{"compound": "SnSiCo6Ge4", "space_group": "No. 191", "method": "PET-OMat-S (machine-learned potential)", "single-crystal elastic constant C44 [GPa]": 83.36, "highest Γ-point phonon frequency of the simulation cell [1/cm]": 368.6, "isotropic Poisson ratio (VRH)": 0.261, "aggregate compressional wave velocity V_P [km s⁻¹]": 6.050, "transverse elastic wave velocity in the polycrystal [km s⁻¹]": 3.441, "elastic-constant Debye temperature T_D [K]": 470.4}
{"compound": "Co2ZrGe2", "space_group": "I4/mmm", "method": "MACE-MPA-0 (machine-learned potential)", "single-crystal elastic constant C44 [GPa]": 84.95, "isotropic Poisson ratio (VRH)": 0.318, "aggregate compressional wave velocity V_P [km s⁻¹]": 5.857, "transverse elastic wave velocity in the polycrystal [km s⁻¹]": 3.026, "elastic-constant Debye temperature T_D [K]": 412.1}
{"compound": "Pt6Ga8Si", "space_group": "No. 148", "method": "PET-MAD-S 1.6 (machine-learned potential)", "single-crystal elastic constant C44 [GPa]": 50.02, "isotropic Poisson ratio (VRH)": 0.363, "aggregate compressional wave velocity V_P [km s⁻¹]": 4.087, "transverse elastic wave velocity in the polycrystal [km s⁻¹]": 1.895, "elastic-constant Debye temperature T_D [K]": 250.9}
{"compound": "KRhTe2", "space_group": "No. 160", "method": "SevenNet-l3i5 (machine-learned potential)", "single-crystal elastic constant C44 [GPa]": 14.52, "isotropic Poisson ratio (VRH)": 0.327, "aggregate compressional wave velocity V_P [km s⁻¹]": 3.272, "transverse elastic wave velocity in the polycrystal [km s⁻¹]": 1.660, "elastic-constant Debye temperature T_D [K]": 180.5}